| formula | system | method | remark | result |
|---|---|---|---|---|
| amorphous In-Ga-Zn oxide (In:Ga:Zn = 1:3:2) | H atom (neighbours Ga at 1.58 Å (which has 4 O), Zn at 2.09 Å (4 O); nearest O at 2.66 and 2.70 Å) at an O vacancy holding one H (charge 0; as H on metal; the missing O was bonded to 1 Ga and 3 Zn; nearest metals Zn at 1.4 Å, Ga at 1.8 Å, Ga at 3.2 Å, Zn at 3.4 Å and Ga at 3.6 Å) | HSE06 on r²SCAN geometries | not checked against measurements; a learned potential made the glass; this form is never the stable one in HSE06 | isotropic ¹H hyperfine coupling 1.4 MHz; principal ¹H hyperfine value (smallest in size) 0.4 MHz; principal ¹H hyperfine value (middle in size) 0.5 MHz; principal ¹H hyperfine value (largest in size) 3.1 MHz |
| monoclinic hafnium(IV) oxide | Zr replacing Hf, ground-state configuration in each charge state | hybrid DFT (HSE06) | the supercell may bias an open shell's anisotropy; not checked against measurements | transition level above the valence band top at a hydrostatic volume change of -1.5% (0/-1) 5.643 eV; transition level above the valence band top at a hydrostatic volume change of +1.5% (0/-1) 5.529 eV; transition level above the valence band top at -2% biaxial strain in the (001) plane (0/-1) 5.724 eV; transition level above the valence band top at +2% biaxial strain in the (001) plane (0/-1) 5.459 eV; transition level above the valence band top at -1% strain under uniaxial stress along [100] (0/-1) 5.642 eV; transition level above the valence band top at +1% strain under uniaxial stress along [100] (0/-1) 5.512 eV |
| methylated amorphous SiO$_2$ with 2.8 Si-CH$_3$/nm² and 1.4 OH/nm² (model of SiOCH) | reaction Hthd → thd* + H* (by O-H scission, opening one of the surface's Si-O bonds; Hthd = 2,2,6,6-tetramethyl-3,5-heptanedione (enol)), 1.45 nm² of surface per supercell | r²SCAN+rVV10 | one patch of a glass that a learned potential made; the slab may have a lower form | H-O distance at the transition state (a bond that the reaction forms) 0.97 Å; O-Si distance at the transition state (a bond that the reaction forms) 1.65 Å; O-H distance at the transition state (a bond that the reaction breaks) 2.97 Å; O-Si distance at the transition state (a bond that the reaction breaks) 2.46 Å; lower bound on the transition state's imaginary frequency 84 cm-1 |
| AlCl3 adsorbed on Si(100)-(2×1), with one OH and one H on each dimer, and every OH on the same side of the row | coverage 0.85 per nm², intact | HSE06-D3//r²SCAN+rVV10 | not checked against measurements; counts from the monomer, though the vapour can be largely dimers | adsorption energy (negative if bound) -2.07 eV |
| palladium–thallium neutral-atom pair in isolation | lowest-energy state found, with respect to the isolated atoms | scalar-relativistic PBE0 | not checked against measurements | interaction energy (0.4 Å apart) 8275.7 eV; interaction energy (0.45 Å apart) 5774.1 eV; interaction energy (0.5 Å apart) 4156.6 eV; interaction energy (0.6 Å apart) 2311.1 eV; interaction energy (0.7 Å apart) 1334.8 eV; interaction energy (0.8 Å apart) 788.6 eV |
| three-coordinated Si dangling-bond site (all three neighbours Si) near the interface of HfO$_2$/SiO$_2$ on a Si(001) substrate | 0.6 Å into the Si from interface 4, the lower (001) face of Si against SiO2, total charge 0, reaction: Si-H + H2O → Si-OH + H2 | r²SCAN+rVV10 | one path at one site in one model; an end point may not be fully relaxed; the path dips below its start; the products have a lower arrangement; not checked against measurements | reaction energy (final less initial state) -0.17 eV |
| hydrogen–gallium neutral-atom pair in isolation | lowest-energy state found, with respect to the isolated atoms | scalar-relativistic ωB97M-V | not checked against measurements | interaction energy (1.2 Å apart) -0.856 eV; interaction energy (1.3 Å apart) -1.879 eV |
| dissociation of adsorbed Ti(NH$_3$)I$_3$ into adsorbed Ti(NH$_2$)I$_3$ and H on the N/Ti-terminated TiN(100) surface | - | r²SCAN+rVV10//rev-vdW-DF2 | this method puts whole depositions too far uphill | reaction energy (each species adsorbed separately) -0.60 eV |